Computed values

a-SiO₂ with an OH site density of 4.1 sites/nm², reaction [C2F3O2]* + MoCl5 → Cl* + [C2F3O2]MoCl4 at a full inhibitor layer of CF3COOH (bound by CF3COOH + OH* → C2O2F3* + H2O; 3.4 per nm²), less one molecule per cell,, 1.45 nm² periodic slab model by r2SCAN+rVV10 (remark: not checked against measurements; one patch of a glass that a learned potential made; the slab has a lower form) → energy of the transition state with respect to the separated reactants 1.27 eV, activation energy E_a referenced to the adsorbed state 2.00 eV, final-state energy with products adsorbed, relative to reactants at infinite separation -0.12 eV, net reaction energy with reactants and products at infinite separation 0.18 eV
H-covered (0001) surface of GaN, reaction SiH2(g) + H* → SiH3* (insertion in a surface bond) at a surface Ga atom, 0.75 ML H coverage, 1.05 nm² surface cell by ωB97M-V//r2SCAN+rVV10 (remark: not checked against measurements; a structure isn't fully relaxed) → E_TS − E(separated reactants) -1.15 eV
a-Ta₂O₅ with an OH site density of 4.7 sites/nm², reaction O-H* + Ru(EtCp)2 → O-Ru(EtCp)* + EtCpH (Ru(EtCp)2 = bis(ethylcyclopentadienyl)ruthenium) at a full inhibitor layer of butanethiol (bound by BuSH + OH* → C4H9S* + H2O; 3.1 per nm²), 1.27 nm² periodic slab model by ωB97M-V//r2SCAN+rVV10 (remark: not checked against measurements; from a constrained structure, not a true saddle; one patch of a glass that a learned potential made; the slab has a lower form) → energy of the transition state with respect to the separated reactants 0.67 eV, activation energy E_a referenced to the adsorbed state 1.67 eV, shift of the transition-state energy by the inhibitor, inhibited less uninhibited surface, each at its best site 0.42 eV
clean (110) surface of tungsten, reaction [C2H5S]* + HfCp(NMe2)3 → NMe2* + [C2H5S]Hf(C5H5)(NMe2)2 (HfCp(NMe2)3 = (cyclopentadienyl)tris(dimethylamido)hafnium) at a full inhibitor layer of ethanethiol (bound by EtSH → C2H5S* + ½ H2; 6.1 per nm²), 1.48 nm² periodic slab model by optB88-vdW//r2SCAN+rVV10 (remark: not checked against measurements; from a constrained structure, not a true saddle) → energy of the transition state with respect to the separated reactants 5.95 eV, activation energy E_a referenced to the adsorbed state 6.53 eV
vitreous CaMgSi₂O₆, reaction Si-O + H2O → Si-OH + H-O of one molecule with one Si-O bond, one site selected for a low-lying product, d(Si–O) = 1.91 Å, attacked Si with 5 O neighbors, leaving O with 2 Si and 1 Mg, ∠ at O = 93° and 138° from this bond by PBE0-D3(BJ) on r2SCAN+rVV10 geometries (remark: barely checked against measurements; a learned potential made the glass; other bonds change too; probably about 0.2 eV too low, to judge by coupled cluster on molecules; the search is unsure in glasses with a metal; the highest of 2 saddles) → E(TS) − E(free molecule) − E(empty glass) 0.44 eV
hydroxylated monoclinic ZrO₂ (-111) surface with a bridging OH density of 4.5 nm⁻², reaction Ru(tmm)(CO)3 → Ru(tmm)(CO)2* + CO (Ru(tmm)(CO)3 = tricarbonyl(trimethylenemethane)ruthenium) at a full inhibitor layer of butanethiol (bound by BuSH + OH* → C4H9S* + H2O; 3.0 per nm²), 1.33 nm² periodic slab model by ωB97M-V//r2SCAN+rVV10 (remark: not checked against measurements; an unconfirmed saddle) → energy of the transition state with respect to the separated reactants 0.97 eV, activation energy E_a referenced to the adsorbed state 1.98 eV, shift of the transition-state energy by the inhibitor, inhibited less uninhibited surface, each at its best site 0.28 eV
amorphous La2Si2O7, reaction Si-O + H2O → Si-OH + H-O of one molecule with one Si-O bond, at one 1.6 Å bond picked as typical, with the attacked Si bonded to 4 O, and the leaving O to 1 Si and 2 La at angles of 124° and 134° to the bond by r2SCAN+rVV10 (remark: barely checked against measurements; a learned potential made the glass; other bonds change too; probably about 0.2 eV too low, to judge by coupled cluster on molecules; the search is unsure in glasses with a metal; the highest of 3 saddles; a higher saddle may lie on the way) → E(TS) − E(free molecule) − E(empty glass) 0.92 eV
bare Mo(110), reaction Mo(NMe2)4 → C8H23MoN4* + H* (by C-H scission; Mo(NMe2)4 = tetrakis(dimethylamido)molybdenum) at a full inhibitor layer of (dimethylamino)trimethylsilane (bound by SiMe3(NMe2) → SiC5H14N* + ½ H2; 2.0 per nm²), 1.54 nm² cell by r2SCAN+rVV10 (remark: not checked against measurements) → energy of the transition state with respect to the separated reactants 0.65 eV, activation energy E_a referenced to the adsorbed state 1.28 eV, shift of the transition-state energy by the inhibitor, inhibited less uninhibited surface, each at its best site 4.60 eV, final-state energy with products adsorbed, relative to reactants at infinite separation 0.24 eV